At the ωB97M-V//ωB97X-D3(BJ) level, gaseous RuH(PF3)⁻ (triplet, anion of: hydrido(trifluorophosphine)ruthenium) (remark: the singlet is spin-contaminated, so the true gap is probably about twice this) shows a relative electronic energy of the singlet (triplet = 0) of 0.35 eV.
At the PBE0-D3(BJ)//ωB97X-D3(BJ) level, gaseous Ga(PH3)⁻ (triplet, anion of: (phosphine)gallium) (remark: the singlet is spin-contaminated, so the true gap is probably about twice this) shows a relative electronic energy of the singlet (triplet = 0) of 0.15 eV.
At the r²SCAN-D4//ωB97X-D3(BJ) level, gaseous TiClBr2⁻ (triplet, anion of: dibromochlorotitanium) (remark: the singlet is spin-contaminated, so the true gap is probably about twice this) shows a relative electronic energy of the singlet (triplet = 0) of 0.28 eV.
At the ωB97M-V//ωB97X-D3(BJ) level, gaseous AsS⁻ (triplet, anion of: arsenic monosulfide) (remark: the singlet is spin-contaminated, so the true gap is probably about twice this) shows a relative electronic energy of the singlet (triplet = 0) of 0.22 eV.